{"formula": "Li4Ba2As3P", "sg": "Amm2", "xc": "HSE", "alloy formation enthalpy from the I4/mmm parent compounds Li2BaAs2 and Li2BaP2 [meV per atom]": 5.017}
{"formula": "MnO6Sr2Zr", "sg": "Fm-3m, no. 225", "case": "fluorine substituting for oxygen (F_O), substitution level 1/24", "xc": "GGA-PBEsol", "remark": "not the ground state", "total magnetization of the cell [μB]": 11, "maximum local spin moment [μB]": 2.325}